crystal	space group	case	theory	remark	surface energy [J/m²]
PtAgCu2	P4/mmm	(110) slab, 5.9 Å thick	EAM (force field)	-	1.69
potassium cyanide	Pmmn	(001) slab, 15.8 Å thick	DFT-HSE06	-	0.30
MnNiF6	R-3	(11-20) surface, 12.4 Å film	DFT-r2SCAN	-	1.15
WPd12	Im-3	(001) slab, 11.0 Å thick	r2SCAN+SOC	doubtful: it includes the strain energy of another functional's geometry	1.83
CrFeCo2	I-4m2	(100) surface, 5.2 Å film	MEAM (force field)	-	2.17
CsRbPdSe2	Imm2	(100) surface, 15.3 Å film	vdW-DF-cx	doubtful: it includes the strain energy of another functional's geometry	0.72
RhNiZn2	Fm-3m	(110) slab, 4.1 Å thick	BLYP	doubtful: it includes the strain energy of another functional's geometry	1.29
MnPtGe	P-6m2	(11-20) slab, 10.6 Å thick	DFT-PBEsol	-	1.51
IrCuO4	I41md	(110) surface, 6.6 Å film	DFT (LDA)	doubtful: it includes the strain energy of another functional's geometry	1.89
CaMn2Bi2	P21/m	(010) surface, 4.0 Å film	DFT (LDA)	not the ground state; doubtful: it includes the strain energy of another functional's geometry	0.85
CaMgPd	Pnma	(001) slab, 12.6 Å thick	PET-OMAD-S (machine-learned potential)	-	0.85
La2Ni3Si2	C2/m	(001) slab, 11.9 Å thick	DFT-HSE06	doubtful: it includes the strain energy of another functional's geometry	1.30